## monoclinic ordered W0.25Mo0.75S0.5Te1.5 [Cm, #8], neutral Mo_Te defect (site 2 of 6), 24-atom cell
rVV10 results
calculated energy gap between occupied and unoccupied states: 0.000 eV

## inverse perovskite SnCa3O
r2SCAN results
calculated energy gap between occupied and unoccupied states: 0.145 eV